{"formula": "amorphous InGaZnO₄ cooled from the melt at 3 K/ps", "case": "O atom (bonded to 1 In and 2 Ga; 2.89 Å from the defect) at an O vacancy holding one H (charge -1; as H on metal; the missing O was bonded to 1 In, 1 Ga and 2 Zn; nearest metals Ga at 1.2 Å, Ga at 1.7 Å, Ga at 2.8 Å, Zn at 3.0 Å and In at 3.3 Å)", "xc": "HSE06 on r2SCAN geometries", "remark": "such values missed their lab check; a learned potential made the glass; it may ionize in a larger cell; metals trap two of the electrons, and in HSE06 such forms are almost never as stable as charge +1", "quadrupole coupling C_Q of ¹⁷O [MHz]": 5.85}